Computed values

Crystal  Space group  Functional  Calculated band-gap energy [eV]
Mo4Se3Te5  P3m1  rev-vdW-DF2  0.47